Computed values

GaBiO4 (P3121) / GGA-PBE / density ρ 5.626 g/cc / ⟨d$_{NN}$⟩ 1.892 Å / unit cell dimension a 5.289 Å / length of lattice vector c 12.53 Å / average Bi-site bond length (4 nearest neighbors) 2.030 Å
HfTaTi$_{2}$O$_{8}$ (Pmmm), -0.5% biaxial strain in the (001) plane / r²SCAN / cell volume per atom 11 A^3/atom